Q: What does DFT-PBEsol give for Ag₄Au₄SeS₃ in Cm?
A: The volume per atom is 22.3 Å³/atom.

Task: estimate the PET-OMAD-S (machine-learned potential) result for CuIn₂PSe₂ in I-4m2.
Answer: single-crystal elastic constant C44 33.25 GPa, ν_VRH 0.328, polycrystalline longitudinal elastic wave velocity v_l 4.139 km/s, transverse elastic wave velocity in the polycrystal 2.093 km/s and Debye temperature from elastic constants 240.5 K

Q: What does rSCAN give for Rb₄HCl₂Br in P2/m (uniaxial strain ε = -0.5% along [100])?
A: The calculated min. direct gap is 4.008 eV.

Q: What does hybrid DFT (HSE06) give for Mg2Y2LuIn in P-3m1 (remark: without LO-TO splitting)?
A: The top zone-centre optical mode is 240 cm⁻¹.

Task: estimate the MS-PBEl result for L12 FePd₃ (at a pressure of 10 GPa).
Answer: volume per atom 13.6 Å³/atom

Q: What does DFT (r2SCAN) give for Sc2CSb in P63/mmc (remark: without LO-TO splitting)?
A: The top zone-centre optical mode is 537 cm⁻¹.

Q: What does PET-OMat-S (machine-learned potential) give for Ag₂ZnSnS₄ in I-42m?
A: The formation energy per atom is -0.39 eV per atom.

Task: estimate the DFT (r2SCAN) result for Rb2LuGaBr6 in R-3.
Answer: mass per unit volume 4.103 g cm⁻³, average nearest-neighbor distance 2.919 angstrom, unit-cell parameter a 8.175 angstrom, unit-cell parameter c 18.78 angstrom and mean bond length between the Lu site and its 6 nearest neighbours 2.742 angstrom